Computed values

1. R-3m CaCN2(01-12) on I4/mmm Ba2ZnN2(001): r2SCAN+rVV10 with HSE06 band edges valence band offset Ev(CaCN₂) − Ev(Ba₂ZnN₂) -2.92 eV, conduction band offset Ec(CaCN₂) − Ec(Ba₂ZnN₂) 0.748 eV
2. fcc Au(111) with a cubic LuMg(111) overlayer: r2SCAN+rVV10 interface separation energy 3.89 J/m^2, shortest interatomic distance across the interface 2.60 Å, contact potential difference V_CPD -2.26 eV
3. Cu(111) on TiC(001) (rock salt structure): r2SCAN+rVV10 work of interfacial separation per unit area 2.50 J/m^2, Wad (capped at 2γ_metal) 2.50 J/m^2, contact angle 69.5 degrees, interlayer distance at the interface 2.07 Å; vs measured: Cu on TiC: work of adhesion 0.886 J/m² (ceramic, 1403 K, liquid Cu, after 180 min, literature surface tension, sessile drop contact angle)
4. Hf₈N₅ (space group P-4m2): r2SCAN meta-GGA relative mass increase Δm/m0 for the first Mg uptake step 12.2 %
5. tetragonal CuGaS₂(110) with an orthorhombic NdGaO₃(100) overlayer: r2SCAN+rVV10 interface separation energy 1.32 J/m^2, shortest interatomic distance across the interface 1.90 Å, interface dipole barrier -1.39 eV
6. Hf₂TiN₂ (space group Immm): r2SCAN meta-GGA ΔHf -1.52 eV/atom
7. amorphous Y₀.₉Si₀.₁O₁.₅₅ on a GaN substrate: r2SCAN with hybrid band edges (remark: a learned potential made the glass; this method failed a lab check: barrier for electrons) conduction-band offset ΔEc (Y₀.₉Si₀.₁O₁.₅₅ relative to GaN) 1.59 eV
8. R-3m NaHoS2(10-14) on Fm-3m KI(100): r2SCAN+rVV10 with HSE06 band edges (remark: 4f levels left out) valence band offset Ev(NaHoS₂) − Ev(KI) 0.617 eV, conduction band offset Ec(NaHoS₂) − Ec(KI) -0.984 eV